DFT results

HISS run on hydrogen interstitial near the interface between orthorhombic HfO2(100) and amorphous SiO2, within amorphous SiO2, 2.8 Å off interface 2, attached to 1 O in charge state q = +1, to 1 Hf and 1 Si in charge state q = -1 (remark: one site in one model; shallow levels aren't counted; its depth differs with its charge) finished: stable charge with the Fermi level at the VBM of orthorhombic HfO2 = 1 e, stable charge with the Fermi level at the CBM of orthorhombic HfO2 = -1 e
HSE06 on r2SCAN geometries run on a-In-Ga-O (cation ratio In:Ga = 1:2), O atom (bonded to 1 In and 2 Ga; 3.33 Å from the defect) at an O vacancy (charge +2; the missing O was bonded to 2 In and 1 Ga; nearest metals Ga at 2.1 Å, In at 2.2 Å, In at 2.4 Å, Ga at 2.9 Å and Ga at 3.4 Å) (remark: such values missed their lab check; a learned potential made the glass) finished: quadrupole coupling C_Q of ¹⁷O = 5.57 MHz
HSE06 ΔSCF on r2SCAN geometries run on α-Al2O3 [R-3c], (Si_Al–Zr_Al) defect complex, charge 0, atom: Zr with 6 O at 2.04 to 2.18 Å and 1 Si at 2.52 Å, part of the defect (remark: such values missed their lab check, which had only other elements) finished: core-level Zr 3d binding-energy shift (relative to Zr on Al's site at charge +1) = -2.70 eV
r²SCAN run on one excess Ti atom in hydrogenated a-SiN at 20 at.% H, defect charge +1, ensemble average over cells (remark: not checked against measurements; the glass is a bond-switching model; charge or spin leaves the guest in some cells; a lower path may be missing) finished: barrier to migrate 10 Å from its lowest site = 3.49 eV
ωB97M-V//ωB97X-D3(BJ) run on gas-phase dissociative ionization e⁻ + TeMePh → TeMe + Ph⁺ + 2 e⁻ (remark: not checked against measurements) finished: thermochemical threshold energy at 0 K = 10.72 eV
r2SCAN+rVV10 run on hydroxylated MgO(111), with 13.1 bridging OH per nm², reaction O-H* + ZnEt2 → O-ZnEt* + C2H6 (first ligand exchange), cell area 0.91 nm² finished: calculated gap of the thin slab with its surface states (before the step) = 3.21 eV, calculated gap of the thin slab with its surface states (at the transition state) = 2.27 eV, calculated gap of the thin slab with its surface states (after the step, with any gaseous product gone) = 3.24 eV
BEEF-vdW on rev-vdW-DF2 geometries run on clean ZrN(100) surface, ordered monolayer of the carboxylic acid C19H38O2 (R-COOH → RCOO* + ½ H2, R = octadecyl) (remark: this kind of calculation missed its lab check) finished: packing density with the lowest energy per molecule (out of 3.18, 3.82 and 4.77) = 3.82 molecules/nm²
ωB97M-V/C-PCM//B3LYP-D4 run on neutral hydrolysis in water of the Si–C linkage in Si(OH)3–C6H5 (cluster model of a low-k film as made or after plasma exposure), neat H₂O, 3 added explicit H₂O, direct route other than the lowest-lying one located, no intermediate adduct (remark: this method missed its lab check) finished: Gibbs energy barrier at 25 °C (largest rise from the reactants or any minimum reached first) = 175.8 kJ/mol